PBEsol predicts that Hf substituting for Lu in YLu2TaO7 [Cmcm] (1 in 8) has a net μ_spin per cell of 1 Bohr magnetons and a max. atomic spin moment ms of 0.145 Bohr magnetons.

LDA gives a neutral Cd interstitial in monoclinic CdSn₃Zn₂O₆ (cadmium tin zinc oxide) [No. 6] (supercell of 24 atoms) a calculated max. energy gap near EF of 0.274 eV and a calculated energy gap between occupied and unoccupied states of 0.274 eV.

PBEsol gives Mn substituting for Cr in CrCo2Ga [Fm-3m] (1 in 8) a lattice parameter a of 5.642 Å, an average nearest-neighbor distance at the 8-coordinate dopant site of 2.459 Å and a relative change in volume per atom of -0.047 %.

HSE06 gives the (010) surface of Hf2CoAu [P21/m] (8.3 Å film) (remark: doubtful: it includes the strain energy of another functional's geometry) a surface energy per unit area of 2.02 J m-2.

r2SCAN predicts that Ti on the Cr site in tetragonal Ta-Cr compound Ta₂Cr [No. 139] (on 1 of 9 sublattice sites) has a mean density of states in a window of roughly ±0.4 eV centred on EF of 1.077 states/eV per atom.

r2SCAN gives the (112̄0) face of rhombohedral Au₂SnSb (gold tin antimonide) [No. 160] (10.3 Å thick film) (remark: doubtful) a mean density of states in a window of roughly ±0.2 eV centred on EF of 0.368 states/eV per atom.

PBEsol predicts that F on the N site in delta′-dititanium nitride [No. 141] (on 1 of 10 sublattice sites) has a substitution energy of 1.28 eV.

SOGGA gives Mg substituting for Ni in 2H-BaNiO3 [P63/mmc] (1 in 6) a substitution energy of -0.82 eV.

r2SCAN predicts that monoclinic RbGaH (rubidium gallium hydride) [No. 12] has an average volume per atom of 24.0 Å3/atom.

MS-B86bl gives monoclinic La-Pd-Al compound La₂PdAl₂ [No. 12] a mean density of states in a window of roughly ±0.4 eV centred on EF of 0.754 states/eV per atom.

AM05 predicts that the (110) face of orthorhombic Au-Ag-In compound Au₈Ag₃In₂ [No. 65] (7.0 Å thick film) has a calculated energy gap of 0.00 eV.

LDA gives a two-dimensional (2D) nanosheet of rhombohedral ZnCaAsCl [No. 166] (1-layer-thick film) a calculated minimum direct band gap of 1.208 eV.

r2SCAN gives Li on the Cu site (6-fold site) in rhombohedral Ni₃Cu₃S₈ (nickel copper sulfide) [No. 166] (on 1 of 6 sublattice sites) a lattice parameter a of 6.806 Å, a unit-cell parameter c of 16.41 Å, an average nearest-neighbor distance at the 6-coordinate dopant site of 2.365 Å and a relative change in volume per atom of -0.138 %.

DD-RSH-CAM gives a neutral Zn interstitial in rhombohedral zinc silicon nitride [No. 160] (supercell of 28 atoms) a calculated max. energy gap near EF of 2.962 eV and a calculated energy gap between occupied and unoccupied states of 2.962 eV.

PBEsol predicts that tetragonal Ag₂BiO₄ (silver bismuth oxide) [No. 88] has a mass per unit volume of 8.830 g/cc, a ⟨dNN⟩ of 2.110 Å, a lattice parameter a of 5.993 Å, a unit-cell parameter c of 10.24 Å and an average bond length from Ag to its 4 closest atoms of 2.061 Å.

r²SCAN+SOC gives the (100) surface of LaIrSn3 [I4mm] (7.1 Å film) a mean density of states in a window of roughly ±0.2 eV centred on EF of 0.470 states/eV per atom.